- TbNiRhAs2 (P4/nmm), (112) surface: RPBE (remark: on (112), C next to Rh and Tb, O to Ni and Tb) dissociative adsorption barrier of gas-phase CO₂ (RPBE) 0.55 eV, DFT-RPBE CO₂ dissociation barrier relative to the adsorbed molecule 1.03 eV, RPBE transition-state energy for CO₂ dissociation 0.55 eV
- InMnPd₄(211) surface (P2/m, #10): RPBE (remark: on (211), C next to Pd, O to Mn and Pd) dissociative adsorption barrier of gas-phase CO₂ (RPBE) 1.06 eV, RPBE transition-state energy for CO₂ dissociation 1.06 eV
- As₂NiPrRh(112) surface (P4/nmm, #129): RPBE (remark: on (112), nearest to Ni and Rh) dissociative adsorption barrier of gas-phase CO₂ (RPBE) 0.63 eV, DFT-RPBE CO₂ dissociation barrier relative to the adsorbed molecule 1.19 eV, RPBE transition-state energy for CO₂ dissociation 0.63 eV, dissociative chemisorption energy of CO₂ with fragments on neighbouring sites at the RPBE level 0.05 eV
- cubic GaS₈V₄(100) surface: RPBE (remark: on (100), nearest to V) dissociative adsorption barrier of gas-phase CO₂ (RPBE) 2.24 eV, RPBE transition-state energy for CO₂ dissociation 2.24 eV, dissociative chemisorption energy of CO₂ with fragments on neighbouring sites at the RPBE level 0.74 eV
- Ni₅V(001) surface (P2/m, #10): RPBE (remark: on (001), next to Ni) dissociative adsorption barrier of gas-phase CO₂ (RPBE) 1.23 eV, RPBE transition-state energy for CO₂ dissociation 1.23 eV, dissociative chemisorption energy of CO₂ with fragments on neighbouring sites at the RPBE level 0.51 eV
- Au₂Y(110) surface (I4/mmm, #139): RPBE (remark: on (110), next to Y) dissociative adsorption barrier of gas-phase CO₂ (RPBE) 1 eV, DFT-RPBE CO₂ dissociation barrier relative to the adsorbed molecule 1.49 eV, RPBE transition-state energy for CO₂ dissociation 1.00 eV, dissociative chemisorption energy of CO₂ with fragments on neighbouring sites at the RPBE level 0.81 eV
- MnSnSb2 (I-42d), (110) surface: RPBE (remark: on (110), C next to Sb, O to Mn and Sb) dissociative adsorption barrier of gas-phase CO₂ (RPBE) 2.17 eV, RPBE transition-state energy for CO₂ dissociation 2.17 eV
- ordered In₀.₅Al₀.₅Se(100) surface (I4/mcm, #140): RPBE (remark: on (100), C next to Se, O to Al) dissociative adsorption barrier of gas-phase CO₂ (RPBE) 1.63 eV, dissociative chemisorption energy of CO₂ with fragments on neighbouring sites at the RPBE level 0.64 eV
- NiZn₂(111̄) surface (C2/m, #12): RPBE (remark: on (11−1), nearest to Ni and Zn) dissociative adsorption barrier of gas-phase CO₂ (RPBE) 1.06 eV, RPBE transition-state energy for CO₂ dissociation 1.06 eV, dissociative chemisorption energy of CO₂ with fragments on neighbouring sites at the RPBE level 0.25 eV
- marcasite-type ruthenium dinitride(101) surface: RPBE (remark: on (101), next to Ru) dissociative adsorption barrier of gas-phase CO₂ (RPBE) 1.87 eV, dissociative chemisorption energy of CO₂ with fragments on neighbouring sites at the RPBE level 0.98 eV, RPBE transition-state energy for CO₂ dissociation 1.87 eV
- ordered Na₂PdPtIn₀.₅Ga₀.₅(001) surface (P2/m, #10): RPBE (remark: on (001), C next to Na and Pt, O to Ga and Na) dissociative adsorption barrier of gas-phase CO₂ (RPBE) 0.63 eV, DFT-RPBE CO₂ dissociation barrier relative to the adsorbed molecule 1.63 eV, RPBE transition-state energy for CO₂ dissociation 0.63 eV, dissociative chemisorption energy of CO₂ with fragments on neighbouring sites at the RPBE level 0.19 eV
- Au₃Cu₆Pt₃Y(001) surface (Imm2, #44): RPBE (remark: on the YPt2Au2 side of (001), C next to Pt, O to Pt and Y) dissociative adsorption barrier of gas-phase CO₂ (RPBE) 0.66 eV, DFT-RPBE CO₂ dissociation barrier relative to the adsorbed molecule 1.13 eV, RPBE transition-state energy for CO₂ dissociation 0.66 eV, dissociative chemisorption energy of CO₂ with fragments on neighbouring sites at the RPBE level 0.19 eV
- Cu₄FeNi₁₅(001) surface (P4/n, #85): RPBE (remark: on (001), nearest to Cu and Fe) dissociative adsorption barrier of gas-phase CO₂ (RPBE) 1.02 eV, RPBE transition-state energy for CO₂ dissociation 1.02 eV, dissociative chemisorption energy of CO₂ with fragments on neighbouring sites at the RPBE level 0.40 eV